{"compound": "MgCdS2", "space_group": "R-3m", "system": "(11-20) surface, 15.2 Å film", "method": "PET-MAD-S 1.6 (machine-learned potential)", "E_surf [J m-2]": 0.9}
{"compound": "In2Ga2Al2SbAs5", "space_group": "C2", "method": "PBEsol", "E_mix (ref. InGaAlSb3 and InGaAlAs3, both Imm2) [meV/atom]": 14.08}
{"compound": "PtZrSi(110) surface", "space_group": "F-43m", "system": "6.4 Å film", "method": "PBEsol", "work function Φ [eV]": 4.0}
{"compound": "MoB4", "space_group": "Immm", "system": "(110) surface, 5.1 Å film", "method": "PBEsol", "E_surf [J m-2]": 2.3}
{"compound": "ordered Mg0.5Zn0.5O", "space_group": "P3m1", "system": "nitrogen dopant on an oxygen site (next to 3 Mg and 1 Zn), 1 in 18", "method": "PBE", "total magnetic moment per cell [Bohr magnetons]": 1, "largest single-site spin moment (m_max) [Bohr magnetons]": 0.481}
{"compound": "cubic BN(110) surface", "system": "7.6 Å film", "method": "RPBE", "valence band maximum below the vacuum level [eV]": 6.4}
{"compound": "Ba3W2O9", "space_group": "R-3c", "system": "Sr substituting for Ba, 1 in 6", "method": "LDA", "substitutional energy [eV]": 0.2}
{"compound": "ordered Sn0.25Ge0.75", "space_group": "P63mc", "system": "neutral tin-on-germanium antisite defect (next to 1 Ge and 3 Sn), 32-atom cell", "method": "WC", "average DOS within approximately ±0.4 eV of the Fermi level [states/eV per atom]": 0.096}